Formula  Functional  Remark  Result
P-3m1 SrMg2As2(10-11) on F-43m GaN(110)  r2SCAN+rVV10  -  work of separation 1.04 J/m²; shortest distance across 2.04 Å; interface dipole -1.38 eV
Ni(001) on SrSnO3(001) (orthorhombic perovskite structure)  r2SCAN+rVV10  this method failed a lab check: a work of adhesion's change between two substrates  work of separation 2.24 J/m²; work of adhesion (at most twice the metal's surface energy) 2.24 J/m²; contact angle 103 degrees
film of NbN(10$\bar{1}$0) (P$\bar{6}$m2) on AlN(10$\bar{1}$0) (P6$_3$mc)  r2SCAN+rVV10  this method failed a lab check: work of separation  work of separation 1.35 J/m²
film of KBr(100) (Fm$\bar{3}$m) on CaO$_2$(001) (I4/mmm), coincidence cell 2  r2SCAN+rVV10  -  work of separation 0.304 J/m²; shortest distance across 2.70 Å; interface dipole -0.0564 eV
F-43m ZnTe(110) on Fm-3m PbSe(110)  r2SCAN+rVV10  -  work of separation 0.787 J/m²; shortest distance across 2.46 Å; interface dipole 0.622 eV
film of RuB$_2$(110) (Pmmn) on SnO$_2$(110) (P4$_2$/mnm), coincidence cell 2  r2SCAN+rVV10  this method failed a lab check: work of separation  work of separation 2.17 J/m²
film of Nb$_2$C(201) (Pnma) on TaB$_2$(10$\bar{1}$1) (P6/mmm)  r2SCAN+rVV10  -  work of separation 3.63 J/m²; shortest distance across 1.62 Å; contact potential -0.693 eV
film of Cs$_2$O(10$\bar{1}$4) (R$\bar{3}$m) on Rb$_2$CaH$_4$(001) (I4/mmm)  r2SCAN+rVV10  -  work of separation 0.220 J/m²; shortest distance across 2.77 Å; interface dipole -0.477 eV
film of NaBr(100) (Fm$\bar{3}$m) on Cu$_2$CdGeSe$_4$(001) (I$\bar{4}$2m)  r2SCAN+rVV10  -  work of separation 0.340 J/m²; shortest distance across 2.84 Å; interface dipole -0.402 eV
P212121 BaGeO3(001) on P42/mnm SnO2(101)  r2SCAN+rVV10  -  work of separation 1.49 J/m²; shortest distance across 2.11 Å; interface dipole -2.78 eV
film of BN(0001) (P6$_3$/mmc) on Sr$_2$NBr(10$\bar{1}$4) (R$\bar{3}$m)  r2SCAN+rVV10  -  work of separation 0.326 J/m²; shortest distance across 3.17 Å; interface dipole -0.377 eV
film of InBr(010) (Cmcm) on BaHBr(001) (P4/nmm)  r2SCAN+rVV10  -  work of separation 0.289 J/m²; shortest distance across 3.01 Å; interface dipole -0.342 eV
film of HfTe$_3$(001) (P2$_1$/m) on InBi(001) (P4/nmm)  r2SCAN+rVV10  -  work of separation 0.305 J/m²; shortest distance across 3.43 Å; contact potential 0.631 eV
film of TaN(11$\bar{2}$0) (P$\bar{6}$m2) on Ag(111) (Fm$\bar{3}$m), coincidence cell 2  r2SCAN+rVV10  -  work of separation 2.34 J/m²; shortest distance across 2.87 Å; contact potential 0.0838 eV
Pt(001) on YF3(001) (β-YF3 structure)  r2SCAN+rVV10  this method failed a lab check: a work of adhesion's change between two substrates  work of separation 0.720 J/m²; work of adhesion (at most twice the metal's surface energy) 0.718 J/m²; contact angle 135 degrees
film of CdF$_2$(111) (Fm$\bar{3}$m) on MgSe$_2$(110) (Pa$\bar{3}$), coincidence cell 2  r2SCAN+rVV10  -  work of separation 0.962 J/m²; shortest distance across 1.88 Å; interface dipole -0.593 eV
Fm-3m NaF(100) on P21/c Ag2SiS3(001)  r2SCAN+rVV10  -  work of separation 0.318 J/m²; shortest distance across 2.42 Å; interface dipole -0.655 eV
NiAl(110) bonded to Nb-terminated 211 MAX-type Nb$_2$AlC(0001)  r2SCAN+rVV10  -  work of separation 4.37 J/m²; work of adhesion (at most twice the metal's surface energy) 4.00 J/m²; contact angle 0 degrees; spacing 2.22 Å
film of BaF$_2$(110) (Fm$\bar{3}$m) on PbSe(110) (Fm$\bar{3}$m), coincidence cell 2  r2SCAN+rVV10  -  work of separation 0.495 J/m²; shortest distance across 2.74 Å; interface dipole -1.14 eV
film of NaBr(100) (Fm$\bar{3}$m) on Sb$_2$Se$_3$(101) (Pnma), coincidence cell 2  r2SCAN+rVV10  -  work of separation 0.195 J/m²; shortest distance across 3.12 Å; interface dipole -0.0835 eV
film of FeCo(110) (Pm$\bar{3}$m) on ThO$_2$(110) (Fm$\bar{3}$m)  r2SCAN+rVV10  this method failed a lab check: work of separation  work of separation 1.73 J/m²
P63mc ZnO(11-20) on Pmc21 AlGaN2(100) [wurtzite (11-20)], fit 3  r2SCAN+rVV10  -  work of separation 4.29 J/m²; shortest distance across 1.83 Å; interface dipole -0.158 eV
film of BaTe(100) (Fm$\bar{3}$m) on SrTe(100) (Fm$\bar{3}$m)  r2SCAN+rVV10  -  work of separation 0.799 J/m²; shortest distance across 3.41 Å; interface dipole -0.142 eV
film of YN(100) (Fm$\bar{3}$m) on CsPbF$_3$(100) (Pm$\bar{3}$m)  r2SCAN+rVV10  -  work of separation 1.07 J/m²; shortest distance across 2.30 Å; interface dipole -0.321 eV
film of NaF(100) (Fm$\bar{3}$m) on ScAlN$_2$(010) (Pmc2$_1$) [wurtzite (10-10)]  r2SCAN+rVV10  -  work of separation 1.00 J/m²; shortest distance across 2.15 Å; interface dipole -1.17 eV
Pm-3m KTaO3(110) on F-43m CdS(110)  r2SCAN+rVV10  -  work of separation 0.988 J/m²; shortest distance across 2.49 Å; interface dipole -0.253 eV
film of SrZnO$_2$(001) (Pnma) on KMnF$_3$(111) (Pm$\bar{3}$m)  r2SCAN+rVV10  -  work of separation 1.62 J/m²; shortest distance across 2.01 Å; interface dipole -0.697 eV
film of Pt(111) (Fm$\bar{3}$m) on ZnSb$_2$O$_6$(100) (P4$_2$/mnm)  r2SCAN+rVV10  this method failed a lab check: work of separation  work of separation 1.44 J/m²
V(110) bonded to rock salt-type MgO(001)  r2SCAN+rVV10  this method failed a lab check: a work of adhesion's change between two substrates  work of separation 1.14 J/m²; work of adhesion (at most twice the metal's surface energy) 1.14 J/m²; contact angle 128 degrees
film of CdS(110) (F$\bar{4}$3m) on CuI(110) (F$\bar{4}$3m)  r2SCAN+rVV10  -  work of separation 0.846 J/m²; shortest distance across 2.22 Å; interface dipole 0.0954 eV
film of SrSe(100) (Fm$\bar{3}$m) on ZrCoBi(110) (F$\bar{4}$3m), coincidence cell 2  r2SCAN+rVV10  -  work of separation 0.785 J/m²; shortest distance across 2.58 Å; interface dipole -1.34 eV
film of KCl(100) (Fm$\bar{3}$m) on OsAl$_2$(001) (I4/mmm), coincidence cell 2  r2SCAN+rVV10  -  work of separation 0.320 J/m²; shortest distance across 2.58 Å; interface dipole -1.42 eV